[r2SCAN+rVV10] PtRh3Te8 in C2/m: exfoliation energy = 43.3 meV/Å², exfoliation energy = 197 meV/atom, layer states at Fermi level = 0.49 per eV per atom, layer work function = 5.18 eV, layer thickness between outermost nuclei = 3.01 Å
[r2SCAN meta-GGA] (001)-oriented CsNb(PO4)2 surface in C2/m, no. 12, terminated by a half layer of Cs, with O beneath: surface energy = 0.2 J/m2
[r2SCAN+rVV10 with HSE06 band edges] Ba5SnTe6 in C2/m, Sb on Sn's site, in the growth that favours it most (remark: further charges may be stable): formation energy with Fermi level at valence band top (charge +1) = -0.66 eV, formation energy with Fermi level at valence band top (charge -1) = 2.66 eV, formation energy with Fermi level at valence band top (charge -2) = 4.64 eV, formation energy with Fermi level at valence band top (charge -3) = 6.65 eV
[HSE06 hybrid DFT] α-GaPO4 in P3121, Zn on Ga's site (remark: further charges may be stable): transition level above valence band (0/-1) = 1.23 eV, transition level below conduction band (0/-1) = 5.46 eV
[HSE06 on a learned potential's paths] Ba2SrAl2P4 in C2/m, no. 12, interstitial barium (Ba_{i}) diffusion, ion charge: 2, path: the easiest: migration barrier = 1.13 eV
[r2SCAN meta-GGA] (001)-oriented Pb(OH)Cl surface in Pnma, no. 62, Cl-terminated, with H beneath: surface energy = 0.2 J/m2
[r2SCAN+rVV10] (10-4)-oriented ReO2F3 surface in P21/c, no. 14, terminated by OF (out of ReO2F2), with ReOF (out of ReO2F2) and F beneath: tensile surface stress averaged over directions = 0.0 N/m
[r2SCAN+rVV10] Te2SO7 in Pmn21, no. 31: exfoliation energy without relaxing the layer = 93.2 meV/Å², layer spacing in the crystal = 6.93 Å, shortest contact between layers = 2.85 Å
[r2SCAN meta-GGA] (01-18)-oriented CaAl2O(BO3)2 surface in R-3c, no. 167, O-terminated, with Al, O and O beneath, from the bulk band edges: electron affinity = 2.2 eV
[r2SCAN with HSE06 band edges] Ba4Ta2O9 in P63/m, no. 176, molybdenum atom occupying a tantalum lattice site: emission width at 300 K (hole capture at charge 0) = 0.66 eV
[DD-RSH-CAM] BaMgTe2 in Pnma, no. 62, hydrogen interstitial: transition level above valence band (+1/-1) = 1.07 eV, transition level below conduction band (+1/-1) = 1.20 eV
[r2SCAN+rVV10] (101)-oriented Cu2ZnGaTe4 surface in I-42m, no. 121, terminated by a half layer of Zn, with Te beneath: work function = 4.9 eV
[HSE06 hybrid DFT] α-Al2O3 in R-3c, no. 167, hafnium atom occupying an aluminum lattice site (remark: some electrons of Hf_Al(-2) may be the host's own; shallow levels aren't counted): lowest stable charge = -2 e
[HSE06 hybrid DFT] (0001)-oriented KCaBe2(BO3)2F surface in P-31c, no. 163, KF-terminated, with Be beneath, from the bulk band edges: electron affinity = -1.6 eV
[r2SCAN+rVV10] (110)-oriented C20H12Cd3N14S6 surface in P-1, no. 2, terminated by S (out of CS), with C (out of CS) and CdCN beneath, from the bulk band edges: electron affinity = 4.1 eV
[r2SCAN meta-GGA] Sr4V2O9 in P-3c1, no. 165: nearest neighbours (V–O) = 1.79 Å, nearest neighbours (Sr–O) = 2.35 Å